Task: estimate the result of a mean-field microkinetic model on RPBE//rev-vdW-DF2 (worse than guessing on published processes) for thermal ALD of HfSi on Si-terminated HfSi(210) (axes b < c < a) from HfCp2Cl2, then SiH4, then H2 (doses: 10 Pa for 2 s then 100 Pa for 10 s then 100 Pa for 10 s, with 5 s purges) (remark: this model missed its lab check; the model has no sink for the precursor's carbon, so any that stays limits growth; no growth of HfSi, with solid SiC favoured; that may be false, as this functional puts deposition too far uphill).
Answer: net Hf growth per cycle (300 °C) 0.00 atoms/nm², net Si growth per cycle (300 °C) 0.00 atoms/nm², net Hf growth per cycle (400 °C) 0.041 atoms/nm² and net Si growth per cycle (400 °C) 0.082 atoms/nm²